WSCl₄ (space group P1̄)
functional: GGA-PBE
formation energy: -0.86 eV per atom

CrWCl₆ (space group P3̄1m)
functional: r2SCAN+U+rVV10
formation energy: -1.21 eV per atom